Simulation summary

cyclic C(C(C)(CH3))CHCC(CH2)CHCH adsorbed on Ru(0001) was studied in r2SCAN+rVV10//rev-vdW-DF2 (remark: the same calculation in rev-vdW-DF2 missed its lab check), where its formation energy with CH4(g) and H2(g) as reference states equals 9.02 eV.